Calculated properties

Within transition-state theory on optB88-vdW//r2SCAN+rVV10, the reaction EtOH → OEt* + H* (by O-H scission, opening one of the surface's Si-O bonds; EtOH = ethanol) on amorphous SiO₂ with a methylated surface, used as a model of SiOCH, having 2.8 Si-CH₃ and 1.4 OH per square nanometer (1.45 nm² surface unit cell, gas-phase pressure of 10 Pa) (remark: r2SCAN+rVV10 missed its lab check on sticking probabilities; one patch of a glass that a learned potential made; the slab may have a lower form) is found to have an activation energy for reaction out of the adsorbed state from the Arrhenius equation at 250 °C of 0.87 eV, a decadic logarithm of the rate coefficient in s⁻¹ for reaction out of the adsorbed state at 250 °C of 3.2, a log10 k_r (reverse reaction, k_r in s⁻¹) at 250 °C of 4.5 and a log₁₀ of the forward reaction rate per surface site (s⁻¹) at 250 °C, back reaction ignored of -1.5.

The reaction RuO4 → RuO3* + O* at a full inhibitor layer of trichloro(propyl)silane (bound by Si(nPr)Cl3 → SiC3H7Cl2* + Cl*; 1.7 per nm²) on clean TiN(100) (1.78 nm² surface unit cell, gas-phase pressure of 10 Pa) was studied in transition-state theory on r2SCAN+rVV10 (remark: not checked against measurements; its electronic state is in doubt; with estimated vibrations), where its activation energy for reaction out of the adsorbed state from the Arrhenius equation at 250 °C equals 1.83 eV, its log10 of the pre-exponential factor for the reaction from the adsorbed state in s⁻¹ at 250 °C equals 13.2, its decadic logarithm of the rate coefficient in s⁻¹ for reaction out of the adsorbed state at 250 °C equals -4.4 and its log₁₀ of the forward reaction rate per surface site (s⁻¹) at 250 °C, back reaction ignored equals -4.4.